compound  space group  system  method  remark  result
cubic Ta₃NbC₄  Pm-3m, no. 221  -  PET-OMAD-S (machine-learned potential)  -  transverse sound velocity vt of the polycrystalline aggregate 3.391 km/s; elastic Debye temperature θD 506.8 K
rhombohedral Sr₃Al₂Hf₃O₁₂  R3, no. 146  neutral vacancy on the Al sublattice (site 1 of 2), supercell size: 40 atoms, reference: pure elements  DFT-r2SCAN  -  ΔEf 11.9 eV
orthorhombic CsHg₂TlSe₄  I222, no. 23  -  PBEsol+D3(BJ)  -  optical transition energy (median) 3.581 eV
ZrCo2Al  Fm-3m  (110) surface, 4.2 Å film  SevenNet-l3i5 (machine-learned potential)  -  surface formation energy 1.6 J/m^2
monoclinic Mg₂Cd₃Se₂Te₃ (010) surface  Cm, no. 8  6.7 Å thick layer  r2SCAN+SOC  doubtful: it includes the strain energy of another functional's geometry  surface formation energy 0.4 J/m^2
rhombohedral Hf₆InN  R-3, no. 148  neutral He interstitial, supercell size: 32 atoms, reference: pure elements  DFT-PBEsol  -  ΔEf 2.8 eV
Pd5S2  P-1  neutral Pd vacancy (4-fold site), 28-atom cell  AM05  -  near-Fermi-level density of states (DOS, window half-width ≈ 0.4 eV) 0.620 states/eV per atom
WPt12Al3  P4/mmm  Hg substituting for Al (site 1 of 2), 1 in 6  DFT-r2SCAN  -  near-Fermi-level density of states (DOS, window half-width ≈ 0.4 eV) 0.538 states/eV per atom